copper (111) (clean starting surface, added sulfur coverage 9.1 nm⁻²), recoil ejection of S from the surface, sulfur at the very top of the slab, attached through 3 S–Cu bonds, recoiling perpendicularly outward, 0 K, 0.66 nm² cell by r²SCAN => mean S-Cu bond length between it and the substrate before the kick 2.15 Å, Bader charge on the kicked S atom before the kick -0.66 e, average Bader charge on the bonded Cu neighbours prior to recoil 0.38 e